r2SCAN+SOC run on orthorhombic Ti3TaMo8 (space group Immm, #71) finished: near-Fermi-level density of states (DOS, window half-width ≈ 0.4 eV) = 0.738 states/eV per atom
r2SCAN meta-GGA run on monoclinic Sc4SbS2 (space group P2_1/m, #11), neutral vacant Sc site (Va_Sc) (4-fold site), periodic cell with 28 atoms finished: avg. 1NN radial relaxation around the defect (+ outward, − inward) = 0.020 angstrom, maximum host-atom displacement = 0.137 angstrom
DFT (PBEsol) run on AgCu3 (space group P4/nmm), (101) surface, 8.0 Å film finished: E_vac − EF = 4.52 eV
r2SCAN meta-GGA run on Cu2ZrSSeTe (space group C2/m), (001) surface, 7.0 Å film finished: conduction band minimum below the vacuum level = 3.93 eV